First-principles data

1. Al2 C1 S1 (space group I4̄2d, #122), Co replacing Al (CoAl): r2SCAN with HSE06 band edges zero-phonon line energy E_ZPL for capture of a hole by the defect with charge -1 1.75 eV, E_rel (h⁺ capture at q = -1) 0.31 eV, mean phonon energy of the q → q + 1 hole-capture transition with q = -1 63 meV, lower bound on the Huang–Rhys factor S for hole capture in charge state -1 5.0, classical NMP hole-capture barrier (initial charge state -1) 1.66 eV, vertical emission energy for radiative hole capture by the -1 state 1.44 eV
2. Mg1 O6 Ta2 (space group Pbcn, #60), H interstitial (Hᵢ): r2SCAN with HSE06 band edges zero-phonon line energy E_ZPL for capture of a hole by the defect with charge 0 4.59 eV, E_rel (h⁺ capture at q = 0) 0.98 eV, mean phonon energy of the q → q + 1 hole-capture transition with q = 0 83 meV, lower bound on the Huang–Rhys factor S for hole capture in charge state 0 11.8, classical NMP hole-capture barrier (initial charge state 0) 3.31 eV, vertical emission energy for radiative hole capture by the 0 state 3.61 eV
3. Al2 Ga3 P3 S3 (space group Pmm2, #25), P vacancy defect (VP), direct coordinates 0.5 0 0.74, Wyckoff symbol 1c: r2SCAN with HSE06 band edges (remark: further charges may be stable) zero-phonon line energy E_ZPL for capture of an electron by the defect with charge 0 1.53 eV, relaxation energy for electron capture in charge state 0 0.56 eV, mean energy of the phonons coupled to electron capture by a center of charge 0 20 meV, Huang–Rhys factor (lower bound) for electron capture in the 0 charge state 28.6, classical barrier for nonradiative electron capture in the 0 charge state 0.42 eV, emission peak energy for radiative electron capture in charge state 0 0.97 eV
4. In3AlN4 (space group Cm), In vacancy, site 2a at 0.24 0 0.91: r2SCAN with HSE06 band edges (remark: further charges may be stable) zero-phonon line energy E_ZPL for capture of a hole by the defect with charge +1 0.72 eV, E_rel (h⁺ capture at q = +1) 0.62 eV, mean phonon energy of the q → q + 1 hole-capture transition with q = +1 49 meV, classical NMP hole-capture barrier (initial charge state +1) 0.00 eV